Computed values

One impact of a neutral 25 eV Ar atom on initially bare Si(100), with buckled dimers (p(2×2)), after adding 8.5 F per nm² (incident along the normal, aimed at a point 0.1 Å from the highest Si atom, on a line that passes 0.78 Å from F 1.4 Å above the top and 0.10 Å from Si at the top, slab at 0 K, at the moment of the greatest force on the projectile) was studied in PBEsol on r2SCAN geometries (remark: not checked against measurements; one trajectory, not a mean), where its potential energy (relative to the slab at rest and the projectile far away) equals 7.11 eV.